Simulation summary

revPBE gives GeV2C2Sn (P3m1) a N(E) within ~0.2 eV of E_F of 0.776 states/eV per atom.
RPBE gives β-nickel monoaluminide a N(E) within ~0.2 eV of E_F of 0.434 states/eV per atom and a mean Fermi speed of 7.148 10⁵ m/s.